DFT results

| Compound | Space group | System | Method | Remark | E_vac − E_F [eV] |
|---|---|---|---|---|---|
| Zr2TaSe5Te | Cm | sheet, 2 layers | rev-vdW-DF2 | doubtful | 5.07 |